Calculated properties

At the SCAN level, tetragonal InGaAlSb3 [I4mm] shows an electronic density of states near the Fermi level (within about 0.2 eV) of 0.465 states/eV per atom.

According to SG4, Cu2GaAlSe4 [Aem2] (+3.6% biaxial strain in the (001) plane, other dimensions held) has a strain energy of 23.46 meV atom⁻¹ and an average in-plane stress (tensile positive) of 4.572 GPa.

At the DFT-LDA level, a sheet of ordered Sn0.5Si0.5SSe shows an electron affinity of 5.62 eV.

According to DFT (PBEsol), tetragonal In2O2Te [I4/mmm] (remark: doubtful: the cell is unstable against strain in DFT) has an elastic stiffness coefficient c11 of 132.3 GPa, an elastic stiffness coefficient c12 of 112.6 GPa, an elastic stiffness coefficient c13 of 41.90 GPa, an elastic stiffness coefficient c33 of 100.9 GPa and an elastic stiffness coefficient c44 of -28.11 GPa.